Calculated properties

Crystal & Symmetry & Method & Remark & Result \\
\hline
Al3InN4 & P3m1 & HSE06+D4 & - & theoretical width of the largest electronic gap close to EF 2.608 eV; theoretical energy of the lowest unoccupied state relative to the highest occupied state 2.608 eV \\
Sn3Si2 & R-3m & DFT-PBE & - & density of states within about 0.4 eV of the Fermi energy 0.068 states/eV per atom \\
SiGeC2 & P-4m2 & GFN1-xTB (tight binding) & - & G_VRH 123.7 GPa; Hill Young's modulus EH 303.2 GPa; excess enthalpy over a mechanical mixture of F-43m SiC and F-43m GeC -76.67 meV/atom; VRH Poisson's ratio 0.226; longitudinal sound speed in the polycrystalline material 8.910 km s⁻¹; S-wave velocity of the polycrystalline material 5.302 km s⁻¹ \\
ZnMgSSe & I2_12_12_1 & WC & doubtful: it includes the strain energy of another functional's geometry & excess enthalpy over a mechanical mixture of P-4m2 Zn2SSe and P-4m2 Mg2SSe 11.04 meV/atom \\